Computed values

* HfPtGe (space group P-62m), (10-10) surface, 17.4 Å film: PET-OMat-S (machine-learned potential) specific surface energy 1.85 J/m²
* (010) monoclinic Pb4SnSe4Te surface (space group #8), 4.3 Å film: HSE specific surface energy 0.16 J/m²
* (100) tetragonal NaLiTe surface (space group #129), 6.7 Å film: PET-OMAD-S (machine-learned potential) specific surface energy 0.44 J/m²
* (110) monoclinic Cs2TaF2Br4 surface (space group #12), 12.2 Å film: SevenNet-0 (machine-learned potential) specific surface energy 0.03 J/m²
* Mg5VRh6 (space group Cmmm), (010) surface, 19.4 Å film: r2SCAN+rVV10 (remark: doubtful: it includes the strain energy of another functional's geometry) specific surface energy 1.76 J/m²
* (010) monoclinic YAgSnTe3 surface (space group #11), 8.5 Å film: r²SCAN specific surface energy 0.34 J/m²
* (010) monoclinic Cs2Ge3Te5 surface (space group #12), 8.7 Å film: LDA (remark: doubtful: it includes the strain energy of another functional's geometry) specific surface energy 0.30 J/m²
* (100) orthorhombic HgP2 surface (space group #33), 4.9 Å film: HISS (remark: doubtful: it includes the strain energy of another functional's geometry) specific surface energy 0.40 J/m²
* (11-20) trigonal Pt2PdNi3 surface (space group #156), 4.0 Å film: WC (remark: doubtful: it includes the strain energy of another functional's geometry) specific surface energy 2.45 J/m²
* (110) monoclinic InSnI3 surface (space group #12), 8.6 Å film: r²SCAN specific surface energy 0.10 J/m²
* (110) monoclinic Rb4Hg2O surface (space group #12), 12.4 Å film: r²SCAN specific surface energy 0.15 J/m²
* RuRh4 (space group R-3m), (10-11) surface, 6.9 Å film: PET-OMat-S (machine-learned potential) specific surface energy 2.47 J/m²
* (110) cubic TiCoNiZn surface (space group #216), 4.1 Å film: r2SCAN+rVV10 specific surface energy 2.29 J/m²
* (100) tetragonal Nb2Co2In surface (space group #127), 3.5 Å film: MS0 (remark: doubtful: it includes the strain energy of another functional's geometry) specific surface energy 1.94 J/m²
* Ni2SnSb (space group Pmmn), (100) surface, 11.9 Å film: SevenNet-0 (machine-learned potential) specific surface energy 0.96 J/m²
* (100) tetragonal Ta4Ru surface (space group #87), 7.2 Å film: HSE12s (remark: doubtful: it includes the strain energy of another functional's geometry) specific surface energy 3.08 J/m²
* ZrCoGe (space group Pnma), (100) surface, 13.0 Å film: r2SCAN+rVV10 specific surface energy 2.46 J/m²
* Li3AlGa2O6 (space group Cm), (010) surface, 4.6 Å film: HSE12 (remark: doubtful: it includes the strain energy of another functional's geometry) specific surface energy 0.91 J/m²
* (100) tetragonal ordered In0.8Al0.2P surface (space group #119), 8.2 Å film: GGA-PBEsol specific surface energy 0.72 J/m²
* Fe7Pt6 (space group R-3m), (10-11) surface, 8.1 Å film: r²SCAN (remark: doubtful: it includes the strain energy of another functional's geometry) specific surface energy 1.89 J/m²
* (100) orthorhombic Ta2Ge surface (space group #62), 6.8 Å film: LDA (remark: doubtful: it includes the strain energy of another functional's geometry) specific surface energy 3.26 J/m²
* (100) tetragonal Ir4Rh4Ni surface (space group #139), 8.0 Å film: r2SCAN+rVV10 specific surface energy 3.48 J/m²
* (001) tetragonal NiPt surface (space group #141), 5.7 Å film: GGA-PBEsol specific surface energy 2.41 J/m²
* (11-20) trigonal ScPd2AgGa2 surface (space group #164), 8.8 Å film: r²SCAN specific surface energy 1.34 J/m²
* (10-10) hexagonal VMoSi surface (space group #189), 11.5 Å film: LDA (remark: doubtful: it includes the strain energy of another functional's geometry) specific surface energy 2.96 J/m²
* (010) monoclinic Sc5GaN6 surface (space group #12), 4.7 Å film: LDA (remark: doubtful: it includes the strain energy of another functional's geometry) specific surface energy 3.35 J/m²
* (001) tetragonal Sc5Bi4Se surface (space group #139), 14.6 Å film: MACE-MPA-0 (machine-learned potential) specific surface energy 0.52 J/m²
* (001) triclinic V2Se3 surface (space group #2), 7.8 Å film: PET-OMat-S (machine-learned potential) (remark: not the ground state) specific surface energy 0.31 J/m²
* (001) triclinic AuAsTe surface (space group #2), 12.1 Å film: GGA-PBEsol specific surface energy 0.27 J/m²
* (110) tetragonal Co2Pt3 surface (space group #139), 7.6 Å film: GGA-PBEsol specific surface energy 2.54 J/m²
* (100) orthorhombic La2Cu2Ga surface (space group #71), 6.4 Å film: r²SCAN specific surface energy 1.00 J/m²
* (110) tetragonal Sn3AsTe2 surface (space group #139), 9.1 Å film: HSE (remark: doubtful: it includes the strain energy of another functional's geometry) specific surface energy 0.22 J/m²